Formula & Space group & Theory & Result & experiment \\
\hline
orthorhombic MgFeVO4 & Imma, orthorhombic & HSE & energy of formation -2.38 eV/atom & - \\
Rh2O3 & R-3c & HSE06, on r²SCAN's cells & HSE06 gap's slope with pressure 6.7 meV per GPa; HSE06 gap's slope with the logarithm of the volume -1.67 eV & - \\
monoclinic SrMnWO6 & P21/c, monoclinic & r²SCAN+U & calculated least direct gap 1.58 eV & - \\
Mg2MnRuN4 & Imma & r²SCAN & density 5.70 g/cm³; energy above competing phases 74 meV/atom; cohesive energy 4.56 eV/atom; states at Fermi level 0.22 per eV per atom & - \\
trigonal Bi2SbSe5 & P-3m1, trigonal & r²SCAN+rVV10 & net moment 0.00 μB/atom & - \\
cubic Sc2Ni4Cu2Ga5 & Pm-3, cubic & r²SCAN & shear modulus 68 GPa; Young's modulus 175 GPa & - \\
hexagonal Y4AgGa3 & P63/mmc, hexagonal & r²SCAN & volume 25.5 Å³/atom & - \\
LiZnScN2 & P3m1 & r²SCAN & energy of formation -1.05 eV/atom & - \\
orthorhombic La5Al12 & Immm, orthorhombic & r²SCAN & energy of formation -0.50 eV/atom & - \\
cubic dicobalt nitride & Pn-3m, cubic & r²SCAN & shear modulus 18 GPa; Young's modulus 52 GPa & - \\
monoclinic Ir2Au3 & P2/m, monoclinic & r²SCAN & net moment 0.00 μB/atom & - \\
orthorhombic aluminum orthophosphate & Pna21, orthorhombic & r²SCAN+rVV10 & energy of formation -2.85 eV/atom & AlPO4 (phase not stated): formation enthalpy = -1733.8 kJ/mol, or -2.9949 eV/atom (single crystal, 298 K) \\